crystal; symmetry; case; method; remark; result
tetragonal SrAg2Zn2; I4/mmm, No. 139; -; PET-MAD-S 1.6 (machine-learned potential); without LO-TO splitting; highest phonon wavenumber at q = 0 (without LO–TO splitting) 177 1/cm
rhombohedral GaAl3BAs5; R3m, No. 160; -1.5% equibiaxial strain in (0001); DFT (r2SCAN); -; lowest ω_opt(Γ) (< 0 if imaginary) 51.51 1/cm